Simulation summary

Calculations on TaNb11 (Immm) with vdW-DF2 yield a density of states within about 0.4 eV of the Fermi energy of 1.447 states/eV per atom. Calculations on B5N4P (Imm2) with r2SCAN yield a lattice parameter a of 2.691 Å, a b-axis length of 13.60 Å and a c-axis lattice parameter of 3.803 Å.